Calculated properties

DD-PBE0 on HSE06 geometries run on α-Al₂O₃ (R-3c), beryllium atom occupying an aluminum lattice site (Be_Al), charge 0, spin 1/2, about C1 symmetry, nucleus: Be with 3 O at 1.59 to 1.61 Å, part of the defect, 2.74 Å from the atom with the most spin finished: A_iso(⁹Be) = 0.38 MHz, ⁹Be anisotropic hyperfine parameter b (A∥ = a + 2b) = -0.46 MHz, ⁹Be nuclear quadrupolar coupling constant CQ = 1.98 MHz, atomic spin population (Voronoi partitioning) = -0.001 electrons
PBEsol on HSE06 geometries run on α-GaN, beryllium–fluorine complex (Be_Ga–Fᵢ), charge -1, spin 1/2, about Cs symmetry, nucleus: Be with 1 F at 1.54 Å and 3 N at 1.80 to 1.82 Å, part of the defect, 3.12 Å from the atom with the most spin finished: A_iso(⁹Be) = 0.66 MHz, ⁹Be anisotropic hyperfine parameter b (A∥ = a + 2b) = -0.51 MHz, ⁹Be nuclear quadrupolar coupling constant CQ = 0.79 MHz, atomic spin population (Voronoi partitioning) = 0.001 electrons
DD-PBE0 on HSE06 geometries run on w-AlN, beryllium–carbon complex (Be_Al–C_N), charge +1, spin 1/2, about Cs symmetry, nucleus: Be with 3 N at 1.68 to 1.71 Å and 1 C at 1.85 Å, part of the defect, 1.85 Å from the atom with the most spin (remark: this charge is never the stable one) finished: A_iso(⁹Be) = 1.53 MHz, ⁹Be anisotropic hyperfine parameter b (A∥ = a + 2b) = -0.65 MHz, ⁹Be nuclear quadrupolar coupling constant CQ = 1.11 MHz, atomic spin population (Voronoi partitioning) = -0.003 electrons